Calculated properties

diamond cubic silicon, C interstitial defect neighboring substitutional B, charge 0, spin 1/2, about C2v symmetry, nucleus: Si with 1 C at 1.87 Å and 3 Si at 2.34 to 2.44 Å, 1.87 Å from the atom with the most spin, mean of 2 alike; HSE06; Voronoi spin population of the atom 0.010 electrons; s-projected spin magnetization within the atom's PAW sphere -0.003 electrons; local p-channel spin population (PAW-sphere projection) -0.011 electrons; atomic d spin population ρ_d (PAW sphere) 0.011 electrons
clean TiN(100), bis(ethylcyclopentadienyl)ruthenium adsorbed on a full inhibitor layer of butanal (bound by butanal → C4H7O* + ½ H2; 5.6 per nm²), less one molecule per cell,, in-plane cell area 1.78 nm²; transition-state theory on r²SCAN+rVV10 (remark: not checked against measurements; with estimated vibrations); Arrhenius activation energy of molecular desorption at 250 °C 0.57 eV; log10(ν_des / s⁻¹) for desorption of the intact molecule at 250 °C 18.2; base-10 logarithm of the rate constant for desorption of the intact molecule in s⁻¹ at 150 °C 11.4; base-10 logarithm of the rate constant for desorption of the intact molecule in s⁻¹ at 250 °C 12.7
EtCpH/Ir(211), EtCpH: 1-ethylcyclopentadiene; detailed balance with unit sticking on RPBE//rev-vdW-DF2 (remark: the same calculation in rev-vdW-DF2 missed its lab check on binding energies); log10 of the desorption rate constant in s⁻¹ at 200 °C -0.5; log10 of the desorption rate constant in s⁻¹ at 300 °C 2.9; log10 of the desorption rate constant in s⁻¹ at 400 °C 5.2
amorphous indium gallium zinc oxide with an atomic ratio of In:Ga:Zn = 3:1:1, In atom (bonded to 5 O and 1 H; to 6 O without the defect; 1.91 Å from the defect) at an O vacancy holding one H (charge -1; as H on metal; the missing O was bonded to 2 In and 1 Zn; nearest metals In at 1.6 Å, In at 2.1 Å, In at 2.2 Å, Zn at 2.6 Å and Zn at 3.1 Å); r2SCAN (remark: such values missed their lab check, which had only other elements; a learned potential made the glass; it may ionize in a larger cell; metals trap two of the electrons, and in HSE06 such forms are almost never as stable as charge +1); quadrupole coupling constant C_Q of ¹¹⁵In 285 MHz; quadrupolar asymmetry 0.35
gas-phase dissociative electron attachment e⁻ + C6F12O → i-C3F7 + CF3CF2CO⁻, parent molecule: perfluoro(2-methyl-3-pentanone); r²SCAN-D4//ωB97X-D3(BJ) (remark: not checked against measurements); 0 K thermochemical limit for the reaction 1.41 eV
(1̄22) twin boundary of monoclinic HfO₂; r2SCAN (remark: not checked against measurements); work of separation relative to the crystal's relaxed free surfaces 2.52 J/m2; energy per unit area to cleave the defect-free crystal along the boundary planes 3.56 J/m2
clean (0001) facet of Co, reaction C6H17N2Si* + H2O → SiMe2(NMe2)2 + OH* at a full inhibitor layer of bis(dimethylamino)dimethylsilane (bound by SiMe2(NMe2)2 → SiC6H17N2* + ½ H2; 0.7 per nm²), 1.47 nm² slab cell, gas phase at 10 Pa; transition-state theory on optB88-vdW//r²SCAN+rVV10 (remark: r2SCAN+rVV10 missed its lab check on layers' densities and losses); Arrhenius activation energy E_a with the adsorbed state as initial state, T = 250 °C 0.90 eV; log10 of the forward rate constant from the adsorbed state (s⁻¹) at 250 °C 2.7; common logarithm of the rate coefficient for the reverse process (per second) at 250 °C -1.5; Arrhenius activation energy for desorption of the gaseous product at 250 °C 1.15 eV; lg(k_des/s⁻¹) for gaseous product desorption, T = 250 °C 9.3; lg of the reactive collision probability at the surface at 250 °C -9.3
amorphous TiO₂ with 4.1 OH/nm², reaction MoCl5 → MoCl4* + Cl* at a full inhibitor layer of acetic acid (bound by AcOH + OH* → C2H3O2* + H2O; 4.1 per nm²), less one molecule per cell,, 1.46 nm² slab cell, gas phase at 10 Pa; transition-state theory on HSE06-D3(BJ)//r²SCAN+rVV10 (remark: not checked against measurements; one patch of a glass that a learned potential made; with estimated vibrations); log10 of the forward rate constant from the adsorbed state (s⁻¹) at 400 °C 6.3